DFT results

an As dangling bond (backed by one Al, one Ga and one In) near the interface of Al2O3 on As-terminated In0.5Ga0.5As(001) (1.1 Å into the In0.5Ga0.5As from interface 1, the upper As-terminated (001) face of In0.5Ga0.5As against Al2O3, total charge 0, reaction: As-H + H2O → As-OH + H2) was studied in DFT-r2SCAN (remark: one path at one site in one model; an end point may not be fully relaxed; may include a change elsewhere in the stack; more than one step, with one saddle converged; not checked against measurements), where its energy of the activated complex (ref. charge-neutral passivated site alone and free H2O) equals 1.82 eV.